With r2SCAN with spin-orbit coupling, we obtain for In2AlAsTe3 in Pm a r2SCAN-calculated Rashba SOC parameter α of the VB edge of 0.77 eV Å and a r2SCAN VBM valley splitting of 0.000 meV.
With r2SCAN with spin-orbit coupling, we obtain for TlPb3Se3F in P3m1 a r2SCAN-calculated Rashba SOC parameter α of the VB edge of 1.78 eV Å and a r2SCAN VBM valley splitting of 0.000 meV.
With r2SCAN with spin-orbit coupling, we obtain for Pb4AuRb3 in Imm2, No. 44 a r2SCAN-calculated Rashba SOC parameter α of the VB edge of 1.26 eV Å and a r2SCAN VBM valley splitting of 0.000 meV.
Calculations on Cd3In2Te6 in Cm with r2SCAN with spin-orbit coupling yield a r2SCAN-calculated Rashba SOC parameter α of the VB edge of 0.09 eV Å and a r2SCAN VBM valley splitting of 0.000 meV.